Simulation summary

* monoclinic ordered Ge0.5Si2.5N4 (Pm), under biaxial strain of -3.6% in the (100) plane, other dimensions fixed: PBEsol static dielectric constant 8.6
* tetragonal GeMoNi (I4mm), constrained to the MoGeSi lattice: optB86b-vdW density of states within about 0.2 eV of the Fermi level 1.098 states/eV per atom, mean Fermi velocity 2.847 10⁵ m/s